First-principles data

GdIr2Si2 [P4/nmm]
functional: DFT-r2SCAN
plasma frequency ωp: 3.83 eV
root mean square (RMS) electron velocity on the Fermi surface: 4.83 ×10⁵ m/s
λ × ρ0: 17.5 ×10⁻¹⁶ Ω m²
minimum unscreened plasma frequency: 2.11 eV
largest principal value of ωp: 4.45 eV
resistivity scaling figure of merit ρλ for the best axis: 13.5 ×10⁻¹⁶ Ω m²

C₆H₁₆N₆NiS₂ [No. 2]
functional: r2SCAN+rVV10
E(VB) − E(VB−1): 0.19 eV

La4AsPS2 [P2/m]
functional: r2SCAN+rVV10
n(La 5d) per atom summed over filled states: 2.0
n(La 4f) per atom summed over filled states: 0.2
occupied La 4f band center relative to the Fermi level: -2.41 eV
n(As 4s) per atom summed over filled states: 1.4
occupied As 4s band center relative to the Fermi level: -10.49 eV
n(As 4p) per atom summed over filled states: 3.7

Eu₂SnS₄ [No. 55]
functional: r2SCAN+rVV10
L*: 55
a* coordinate in CIELAB color space: -2
yellowness (b*): -2
C* value in CIELAB color space: 3